{"compound": "BaGaN", "space_group": "No. 51", "method": "r2SCAN+rVV10", "total solar absorptance of an opaque surface [%]": 72, "fraction of daylight transmitted by a 10-nm-thick film [%]": 56, "hyperbolic spectral bandwidth Δ(ħω) [eV]": 0.00, "interband ε2 averaged over 800–2500 nm": 8.9}